r2SCAN+rVV10 gives a pseudomorphically strained Nb thin film on an adsorbate-free MgO(100) substrate a biaxial misfit strain (positive if stretched) (against its own bcc (100)) of -9.9 % and a biaxial misfit strain (positive if stretched) (against fcc (100) at the same volume per atom) of 1.1 %.